Simulation summary

crystal; space group; system; functional; remark; result
surface step TaF_ads → Ta_ads + F_ads on TaSi2(10-12) (Si-terminated) with 3.9 Cl per nm² preadsorbed; -; supercell area of 1.53 nm²; r²SCAN+rVV10//rev-vdW-DF2; "this method puts whole depositions too far uphill; an adsorbed state may be short-lived"; reaction energy for separately adsorbed reactants and products 1.30 eV
cubic ZrN; Fm-3m, cubic; Pd-on-Zr substitution, chemical potentials bounded by the elemental phases or spontaneous vacancy formation, competing compounds not considered; r2SCAN meta-GGA; not checked against measurements; "defect formation energy of dissolved Pd, Zr-rich chemical potentials, bulk Pd reference 3.86 eV; defect formation energy of dissolved Pd, N-rich chemical potentials, bulk Pd reference 1.64 eV"
F-43m phase of InP with Ca-for-In substitution at 6.25% of the In positions (doping level 1.2×10²¹ cm⁻³); -; neutral dopants in a periodic supercell, lattice constants fixed at the undoped r2SCAN+rVV10 values, without SOC; TASK on r²SCAN geometries; not checked against measurements; "EV(doped) − EV(undoped) with the host cores aligned 0.035 eV; Bloch character retained by the valence band edge 95 %; projection of the VBM state onto Ca 2.6 %; shift of the conduction band minimum on doping, referenced to the host atomic cores 0.190 eV; Bloch character retained by the conduction band edge 89 %; Ca share of the CB edge 0.1 %"
hexagonal La2O3; P-3m1, trigonal; Si–Y defect pair (Si_La–Y_La), charge 0, spin 1/2, about Cs symmetry, nucleus: La with 7 O at 2.37 to 2.75 Å, 7.0 Å from the atom with the most spin; HSE06 hybrid DFT; "this charge is never the stable one; the isotropic part lacks core polarization"; "isotropic hyperfine constant a_iso of ¹³⁹La 12.2 MHz; anisotropic ¹³⁹La hyperfine coupling constant b (A∥ = a + 2b) -0.26 MHz"
an As vacancy near the interface of Al2O3 on As-terminated In0.5Ga0.5As(001); -; 6.8 Å into the In0.5Ga0.5As from interface 1, the upper As-terminated (001) face of In0.5Ga0.5As against Al2O3, at a site bonded to 2 Ga + 2 In; HSE06 hybrid DFT; "one site in one model; one charge is only metastable; the defect moves or rebonds away from this site; includes a wider rearrangement of the stack; not converged with the cell's size; this method missed its lab check"; "vertical transition level relative to the valence band maximum of In0.5Ga0.5As, q = -2 → -3 1.00 eV; reorganisation energy released in charge state -3 after vertical charge transition from -2 0.27 eV; vertical transition level relative to the valence band maximum of In0.5Ga0.5As, q = -3 → -2 0.55 eV; reorganisation energy released in charge state -2 after vertical charge transition from -3 0.18 eV; mass-weighted structural difference between the equilibrium geometries in charge states -2 and -3 5.5 amu^½ Å"
amorphous In-Ga mixed oxide with a molar In-to-Ga ratio of 1:5; -; "O atom (bonded to 3 Ga; 3.70 Å from the defect) at an O vacancy with one H 2.9 Å away (charge -1; as H on metal; the missing O was bonded to 4 Ga; the metals nearest to the vacant site are Ga at 1.4 Å, Ga at 1.5 Å, Ga at 2.4 Å, Ga at 3.5 Å and Ga at 3.8 Å)"; r2SCAN meta-GGA; "such values missed their lab check; a learned potential made the glass; metals trap two of the electrons, and in HSE06 such forms are almost never as stable as charge +1"; "¹⁷O quadrupole coupling constant (C_Q) 5.17 MHz; EFG tensor asymmetry 0.25"
otherwise H-terminated Si(110); -; "reaction SnCl3* + H* → SnCl2* + HCl(g) (elimination from an adsorbed fragment; the group's Cl leaves with the other site's H, and its Sn atom bonds to that site) at two bonded surface atoms (Ge-SnCl3 and Ge-H), cell area 1.25 nm²"; r²SCAN+rVV10; its k-points omit Γ, so the gap may be too wide; "vacuum-referenced highest occupied level of the unreacted slab -6.27 eV; E_LUMO of the slab vs. vacuum (before the step) -4.26 eV; top of the slab's occupied states referenced to vacuum after the step once any gaseous product has left -5.96 eV; slab ε_LUMO referenced to the vacuum level (after the step, any evolved gas removed) -4.48 eV"
amorphous GeSe; -; reaction Ge-Se + HF → Ge-F + H-Se of one molecule with one Ge-Se bond, at one 2.4 Å bond picked as typical, with the attacked Ge bonded to 4 Se, and the leaving Se to 2 Ge at an angle of 98° to the bond; transition-state theory on r²SCAN+rVV10; "not checked against measurements; a learned potential made the glass; may be several orders of magnitude too high; the highest of 2 saddles; no tunnelling or back reaction"; "log10 of the reaction rate constant k in s⁻¹ at 25 °C, starting from the molecular precursor state beside the bond -8.7; log10 per-bond rate (s⁻¹, equilibrated with 1 bar of gas, 25 °C) -11.6"
Langmuir–Hinshelwood step Ru(acac)3* + H* → Ru(acac)2* + Hacac* over Ru(10-15); -; Hacac: acetylacetone (enol), acac: acetylacetonate; r²SCAN+rVV10//rev-vdW-DF2; "the same calculation in rev-vdW-DF2 missed its lab check; the path may rise further; the barrier may be far too high, as the path may not begin at the reactant's lowest pose; only an estimate, as no saddle converged"; ETS − EIS, with the reactants adsorbed separately as the initial state 0.54 eV
diamond(100)-(2×1), with one H on each dimer atom; -; etch step (*C)2(*CH)CH + H(g) → (*C)2CH2 + *CH• (H• breaking the C-C dimer bond), 1.01 nm² cell; r²SCAN+rVV10; -; "zero-point correction to the activation barrier from the adsorbed state 0.03 eV; ΔZPE of the transition state relative to the separated reactants 0.03 eV; ZPE correction to the adsorption energy before reaction 0.01 eV; zero-point energy correction to the reaction energy, from separated reactants to product 0.26 eV"
zincblende InP; F-43m, cubic; Si–H defect pair (Si_In–H_i), charge +1, spin 1/2, about C3v symmetry, nucleus: P with 4 In at 2.55 to 2.56 Å, 8.67 Å from the atom with the most spin, mean of 3 alike; r²SCAN on HSE06 geometries; this charge is never the stable one; ∫(ρ↑ − ρ↓) dV over the atom's Voronoi cell 0.015 electrons
first intermediate of Al–P bond scission in AlCl2(H2O)-PH2 (AlP cluster model) by HBr in water; -; "3 further explicit waters, etchant at 1 mol/L, its parts already together, a path on which the metal first binds the new group; at this point: with the bond whole and no new group other than water on the metal"; B3LYP-D4/C-PCM; -; distance between the central Al and the leaving P 2.547 Å
4H-SiC; -; Mg–P defect pair (Mg_Si–P_C), on the quasi-cubic site of C and the quasi-cubic site of Si, net spin 1 μB at charge 0 and 0 μB at charge -1; HSE06 hybrid DFT; -; "ε(0/-1) − Ev 0.86 eV; Ec − ε(0/-1) 2.28 eV"
bare CoO(100); -; ligand transfer O* + SO2Cl2 → O-SO2Cl* + Cl*, which hands Cl to a top Co atom (originally bonded to 5 O), 1.42 nm² cell; HSE06-D3(BJ)//r²SCAN+rVV10; "not checked against measurements; includes a rearrangement of the surface"; reaction energy from the separated reactants to the product -2.07 eV
a Si vacancy near the interface of SiO2 on Si0.75Ge0.25(110) strained to Si; -; 6.5 Å into the Si0.75Ge0.25 from interface 2, at a site bonded to 2 Ge + 2 Si; TASK; "one site in one model; one charge is only metastable; a nearby site is lower; a lower state of another sort isn't counted; the defect moves or rebonds away from this site; the same calculation in HSE06 missed its lab check"; defect transition level (-2/-3) above EV of Si0.75Ge0.25 1.11 eV
aqueous [Ga(C10H12N2O8)(OH)]²⁻ ion; -; "octahedral, singlet, ligand bound by 2 amine N and 3 carboxyl O; ligand, in any protonation state: ethylenediaminetetraacetate"; B3LYP-D4/C-PCM with 12 explicit outer waters; -; "average distance from gallium to the coordinated carboxyl oxygen 1.991 Å; mean coordination bond length ⟨Ga–N(amine)⟩ 2.175 Å; average Ga–O(hydroxide) bond length 1.872 Å; number of hydrogen bonds donated to outer-sphere water molecules 1; number of H-bonds accepted from outer-shell waters 9"
protolytic elimination of HF from Ti(CH3O)2F2 + CH3OH to form Ti(CH3O)3F in the gas phase; -; -; PBE0-D3(BJ)//ωB97X-D3(BJ); "the same calculation in ωB97M-V missed its lab check on activation energies; the saddle lies below the separated products"; ΔH‡(298 K) relative to separated reactants on the singlet surface 14.7 kJ mol⁻¹
Ge(100)-(2×1), with one H on each dimer atom; -; "etch step Br(g) → Br (on its neighbour Ge), with none of the surface's bonds parted (the first reaction of Br• near the Ge-Ge back bond of (*Ge)GeBr3; once the site has reacted with 2 HBr), 1.28 nm² cell"; HSE06-D3(BJ)//r²SCAN+rVV10; "this method missed its lab check on barriers; a barrierless path may exist; a lower path may exist; another bond may react more easily; its electronic state is in doubt; semilocal DFT tends to lower or remove radicals' barriers; the etchant has already bound at the start; the saddle may be that of another motion; without the halogen atom's spin-orbit coupling"; TS energy relative to separated reactants -0.68 eV
tetragonal IrO2; P4_2/mnm, tetragonal; rutile structure, shear on the (010) plane in the [001] direction, remaining stresses relaxed to zero; r2SCAN meta-GGA; run without spin, though a magnetic state lies lower at the highest stress; strain energy at 42% shear strain 664.8 meV/atom
interstitial N2 molecule in amorphous In-Ga-Zn oxide (In:Ga:Zn = 3:2:1); -; -; DD-PBE0; "a learned potential made the glass; not checked against measurements; a lower hop is often missed; one hop doesn't show how mobile it is"; standard deviation across sites next to voids of the minimum single-jump diffusion barrier of N2 (q = 0) 0.85 eV
amorphous InGaZnO_x (In/Ga/Zn molar ratio 2/1/3); -; "Zn atom (neighbours O at 1.92, 2.09 and 2.13 Å; H at 1.54 Å; nearest metal Zn at 3.04 Å; 1.54 Å from the defect) at an O vacancy with one H 3.6 Å away (charge -1; as H on metal; the missing O was bonded to 1 In, 2 Ga and 1 Zn; the metals nearest to the vacant site are Ga at 1.3 Å, In at 1.7 Å, Zn at 2.7 Å, Ga at 3.1 Å and Zn at 3.3 Å)"; r2SCAN meta-GGA; "not checked against measurements; a learned potential made the glass; metals trap two of the electrons, and in HSE06 such forms are almost never as stable as charge +1; without the cell's charged background, about 0.2 eV higher per unit of positive charge; with the core hole its sign may differ"; "Zn 1s BE shift (initial state only) vs. mean Zn BE of the defect-free film 0.29 eV; Zn 1s BE shift (initial state only, same atom, defective minus pristine) 0.36 eV"
β-Si3N4; P6_3/m, hexagonal; Ge–P defect pair (Ge_Si–P_Si), charge 0, spin 1/2, about C1 symmetry, nucleus: Si with 4 N at 1.66 to 1.74 Å, 2.99 Å from the atom with the most spin; DD-PBE0 on HSE06 geometries; this charge is never the stable one; ∫(ρ↑ − ρ↓) dV over the atom's Voronoi cell 0.027 electrons
pristine iridium (111) substrate; -; "surface Ir atom (bonded to 9 Ir, and to Ti of the adsorbate; level with the adsorbate-free surface's top heavy atom) beside intact adsorbed TiI4, θ = 0.98 nm⁻²"; PBEsol ΔSCF on r²SCAN+rVV10 geometries; "its lab check passed, but had no case like this; partly dissociated, with a bond stretched by over 18%; at best metastable, as a reacted form is lower"; "Ir 4f7/2 core-level binding energy relative to EF (calibrated against one experimental peak) 60.52 eV; Ir 4f7/2 chemical shift referenced to the substrate's own Ir 4f7/2 line -0.28 eV"
hexagonal GaN; -; Al–B defect pair (Al_Ga–B_Ga), charge +1, Cs symmetry, local vibrational mode: the 3rd highest of 10 found about its light atoms, mostly of atoms other than the defect's B and Al; HSE06 at r²SCAN's lattice; further local modes may be missing; ν_harm 813 cm-1
gaseous TiCp2Cl2; -; name: dichlorobis(cyclopentadienyl)titanium; G0W0@ωB97X-D3(BJ)//ωB97X-D3(BJ); not checked against measurements; "IE of occupied level 1, numbered from the top with degenerate levels merged 8.5 eV; IE of occupied level 2, numbered from the top with degenerate levels merged 8.9 eV; IE of occupied level 3, numbered from the top with degenerate levels merged 9.2 eV; IE of occupied level 4, numbered from the top with degenerate levels merged 10.0 eV; IE of occupied level 5, numbered from the top with degenerate levels merged 10.3 eV; IE of occupied level 6, numbered from the top with degenerate levels merged 10.8 eV"
H interstitial in 1:1:1 (In:Ga:Mg) amorphous In-Ga-Mg oxide; -; -1 charge, hydroxyl H on an O linked to In at 2.10 Å and Mg at 2.10, 2.32 Å, next O at 2.04 Å from H; r2SCAN meta-GGA; "a learned potential made the glass; this method's wavenumbers just missed their lab check"; "ν_O-H (harmonic) 3617 cm-1; R_O-H 0.971 Å; net atomic charge of H from Bader analysis 0.59 e"
loss of one H atom from adsorbed CH3OH to the Mo(110) surface, leaving CH2OH* and H*, at a CO precoverage of 12.5 per nm²; -; supercell area of 1.12 nm²; harmonic transition-state theory on r²SCAN+rVV10//rev-vdW-DF2; the same calculation in rev-vdW-DF2 missed its lab check on clean surfaces' barriers; "log₁₀ of the forward rate constant kf (s⁻¹) at 200 °C 2.5; log₁₀ of the forward rate constant kf (s⁻¹) at 300 °C 4.1; log₁₀ of the forward rate constant kf (s⁻¹) at 400 °C 5.3; log10 of the reverse rate constant in s⁻¹ at 300 °C, per site at unit coverages 4.6; log10 of the reactive sticking coefficient at 300 °C, neglecting site blocking by the layer -5.6"
monoclinic β-Ga2O3 (C2/m) with 4.17% of the Ga atoms replaced by Se (1.6×10²¹ cm⁻³); -; neutral dopant in a periodic supercell, site coordinated by 4 O, undoped r2SCAN lattice parameters, Cs site symmetry, without SOC; TASK on r²SCAN geometries; "not checked against measurements; another form is close in energy, and other methods may prefer it"; "mean energy of the minority-spin Se p level in the conduction band (above the valence band edge) 5.68 eV; bottom of the minority-spin Se p level in the conduction band (above the valence band edge) 5.22 eV; top of the minority-spin Se p level in the conduction band (above the valence band edge) 6.27 eV; filling of the minority-spin Se p level in the conduction band 0.0 %; share on Se of the minority-spin Se p level in the conduction band 42 %"
cubic CoSi2; Fm-3m, cubic; O in an interstitial position, displacing one Co atom from its lattice site; r2SCAN meta-GGA; not checked against measurements; "ΔEf relative to the most stable O site (Co-rich limit set by E_f = 0 for a native defect) 0.00 eV; ΔEf relative to the most stable O site (Si-rich limit set by E_f = 0 for a native defect) 0.70 eV; formation energy relative to the most stable O site, at the midpoint of the chemical potential range 0.23 eV"
monoclinic Ga2O3; -; Be-on-Ga substitution, Ga tetrahedral site, q = +1, defect density 1e20 cm⁻³, without phonon–carrier scattering, orientation-averaged; r²SCAN + T-matrix and Boltzmann transport; "this method missed its lab check on dopants that give free carriers; the defect's scattering is probably a little low; probably a little high, from the phonon mesh"; "lattice thermal conductivity suppression (1 − κL/κL,0) at 300 K 25 %; 300 K thermal resistivity rise due to defects 18 m K/kW"
bare Co(0001); -; "surface Co atom (bonded to 9 Co, and to Cl of the adsorbate; level with the adsorbate-free surface's top heavy atom; one of 9 alike) beside the adsorbed product of the step MoCl3* → MoCl2* + Cl* (earlier: MoCl5 dissociates at its bond to Cl, then the fragment gives Cl to the face), coverage 1.19 per nm²"; RPBE ΔSCF on r²SCAN+rVV10 geometries; "its lab check passed, but had no case like this; its calibration, in a metal, may not carry over; the product may have lower forms; about the mean of a spin-split line"; Co 2p3/2 core-level binding energy relative to EF (calibrated against one experimental peak) 778.05 eV
six-coordinate site of α-AlF3(01-12); -; ligand transfer F* + Sn(acac)2 → acac* + SnF(acac), which hands acac to a top Al atom (originally bonded to 6 F), 1.92 nm² supercell; r²SCAN+rVV10; "this method missed its lab check on barriers; a lower path may exist; the product has a lower form; the saddle may be that of another motion"; highest overall barrier between any state and a later state, with the desorption step counted 2.77 eV